BaMgAuGa2 in Imm2 / DFT-PBEsol / DOS within ~0.2 eV of E_F: 0.490 states/eV per atom / VRH shear modulus G: 27.52 GPa / VRH Young's modulus: 70.92 GPa / Poisson's ratio (Hill): 0.288 / polycrystalline P-wave velocity: 3.590 km s⁻¹ / polycrystalline transverse sound velocity: 1.957 km s⁻¹
orthorhombic In3Rh2Ir(010) in Cmmm, 13.1 Å film / r2SCAN+SOC / DOS within ~0.2 eV of E_F: 0.496 states/eV per atom
Zr8NO2 in P-3m1, (10-10) surface, 17.5 Å film / DFT-PBEsol / DOS within ~0.2 eV of E_F: 0.831 states/eV per atom
cubic InZnScMg(110) in F-43m, 16.8 Å film / r2SCAN+SOC / DOS within ~0.2 eV of E_F: 0.412 states/eV per atom
rhombohedral Al3NiCo4(11-20) in R3m, 6.5 Å film / DFT-r2SCAN / DOS within ~0.2 eV of E_F: 0.675 states/eV per atom / spin polarization near E_F: -40.34 % / largest local spin magnetic moment μ_spin: 2.098 μ_B
Mg5Cu, (10-10) film, about 9 Å thick ({11-20} on the underlying hexagonal axes) / DFT-PBEsol / DOS within ~0.2 eV of E_F: 0.459 states/eV per atom
cubic ZrB12(001) in Fm-3m, 11.0 Å film / sX-LDA / DOS within ~0.2 eV of E_F: 0.130 states/eV per atom
tetragonal AuY2Si2(100) in P4/mbm, 6.8 Å film / BLYP (remark: doubtful) / DOS within ~0.2 eV of E_F: 0.567 states/eV per atom